Computed values

Crystal; Space group; Case; Method; Calculated band gap [eV]
Be2 Cu1 In1 Te4; I-42m, #121; -; r2SCAN; 1.04
ordered LiTlS0.5Te1.5; C2, #5; +1% biaxial strain in the (001) plane; GW (G₀W₀@r2SCAN); 1.52
Hf2 N4 Ru1 Ti1; P2/m, #10; -; HSE06; 0.00
ordered Mg0.5Cd0.5ZnZr; Imma, #74; -; HSEsol; 0.00
Al8 Mg1; I4/mmm, #139; -; r2SCAN; 0.00
AgCuGa2Se4; I-4; at 4 GPa; PBE0-1/3; 2.87
Br1 I3 Sn1; P2_1, #4; at 1 GPa; LDA; 1.44
Ga1 Si1 Ti1; Cmcm, #63; +1.2% biaxial strain in the (001) plane; HISS; 0.00
ordered HgSe0.5Te0.5; P3m1, #156; -; rev-vdW-DF2; 0.00
Fe2P-type Pd2Ge; -; -; HSE06; 0.00
Ni3In2Se2 shandite; -; -0.75% biaxial strain in the (11-20) plane; PBEsol+DMFT; 0.00
Cs1 Rh1 Te2; R-3m, #166; -; TM; 0.67